Calculated properties

tetragonal SmLuO2I2 in P4mm | r2SCAN | shear modulus μ: 19 GPa | Young modulus: 46 GPa
Nb2MoB6 in P6/mmm | r2SCAN | shear modulus μ: 191 GPa | Young modulus: 470 GPa
hexagonal close-packed ruthenium | r2SCAN | shear modulus μ: 210 GPa | Young modulus: 522 GPa [experiment: shear modulus 173 GPa (hcp), Young's modulus 422 GPa (annealed)]
triclinic Ti4AlGeSi6 in P-1 | r2SCAN | shear modulus μ: 106 GPa | Young modulus: 253 GPa